Simulation summary

[EAM (force field)] Ti2TaMo3 (Cmmm), under uniaxial strain of +2% in the [100] direction (remark: without LO-TO splitting): highest-frequency Γ mode without LO–TO splitting = 270 cm^-1
[HSE06 hybrid DFT] C49 titanium disilicide (Cmcm), -2% (100) biaxial strain (remark: without LO-TO splitting): highest-frequency Γ mode without LO–TO splitting = 493 cm^-1